When CoPdCu$_2$In (space group P3m1, No. 156) (keeping the CoPdAu$_2$In lattice) is calculated with r2SCAN, the DOS within ~0.2 eV of E$_F$ is 0.545 states/eV per atom, the spin polarization near E$_F$ is -27.07 % and the largest local spin magnetic moment μ$_{spin}$ is 2.131 Bohr magnetons.
When Ba$_2$Cu$_3$S$_5$ (space group Cmmm, No. 65) is calculated with OFR2, the DOS within ~0.2 eV of E$_F$ is 0.327 states/eV per atom.
When dizirconium carbide (space group P$\bar{3}$m1, No. 164) is calculated with LDA, the DOS within ~0.2 eV of E$_F$ is 0.710 states/eV per atom and the mean carrier speed at the Fermi energy is 2.861 10⁵ m/s.
When HfTaCd (space group P4/nmm, No. 129) is calculated with PBEsol, the DOS within ~0.2 eV of E$_F$ is 0.693 states/eV per atom, the G$_{Hill}$ is 42.82 GPa, the E$_{VRH}$ is 114.0 GPa, the c$_{11}$ is 160.8 GPa, the c$_{12}$ is 96.65 GPa and the c$_{13}$ is 101.1 GPa.
We ran AM05 on Ti$_2$MoSn (space group Ama2, No. 40) and found that its DOS within ~0.2 eV of E$_F$ is 1.379 states/eV per atom.
When BaZnGe3 (space group I4mm) is calculated with LDA, the DOS within ~0.2 eV of E$_F$ is 0.296 states/eV per atom.
We ran revTPSS on Ti$_2$NbC (space group C2/m, No. 12) and found that its DOS within ~0.2 eV of E$_F$ is 0.865 states/eV per atom and its mean carrier speed at the Fermi energy is 2.988 10⁵ m/s.
When TaW$_2$CN$_2$ (space group Cm, No. 8) is calculated with r2SCAN, the DOS within ~0.2 eV of E$_F$ is 0.304 states/eV per atom, the unscreened plasma energy averaged over polarisation directions is 4.520 eV and the bulk resistivity × MFP, directional mean is 12.64 10⁻¹⁶ Ω m².
We ran r2SCAN on BaMgPd$_2$Zn$_2$ (space group P$\bar{3}$m1, No. 164) (ε$_{biax}$ = +1% in the (11$\bar{2}$0) plane) and found that its DOS within ~0.2 eV of E$_F$ is 0.401 states/eV per atom, its E$_{strain}$ is 0.775 meV per atom and its average in-plane stress (tensile positive) is 0.667 GPa.
When TaTi$_3$Si$_4$ (space group Pmm2, No. 25) is calculated with HSEsol, the DOS within ~0.2 eV of E$_F$ is 0.349 states/eV per atom.
We ran BEEF-vdW on AgAl$_3$ (space group Cmcm, No. 63) and found that its DOS within ~0.2 eV of E$_F$ is 0.362 states/eV per atom.
When TiPt$_5$ (space group Cmmm, No. 65) is calculated with HISS, the DOS within ~0.2 eV of E$_F$ is 0.552 states/eV per atom.
When CsRbCd$_2$Sb$_2$ (space group P4mm, No. 99) is calculated with HSE06, the DOS within ~0.2 eV of E$_F$ is 0.058 states/eV per atom.
When LaAg$_2$Al$_3$ (space group P6/mmm, No. 191) (keeping the LaPd$_2$Al$_3$ lattice) is calculated with HSE06, the DOS within ~0.2 eV of E$_F$ is 0.236 states/eV per atom.
When Zr$_2$CrN (space group R$\bar{3}$m, No. 166) is calculated with PBEsol, the DOS within ~0.2 eV of E$_F$ is 0.798 states/eV per atom, the mean carrier speed at the Fermi energy is 2.904 10⁵ m/s, the spin polarization near E$_F$ is -35.12 %, the G$_{Hill}$ is 61.90 GPa, the E$_{VRH}$ is 161.0 GPa and the c$_{11}$ is 307.9 GPa.
When VN$_2$S$_6$ (space group R3, No. 146) (ε$_{biax}$ = +2.25% in the (0001) plane) is calculated with rVV10, the DOS within ~0.2 eV of E$_F$ is 0.416 states/eV per atom, the E$_{strain}$ is 7.424 meV per atom and the average in-plane stress (tensile positive) is 2.902 GPa.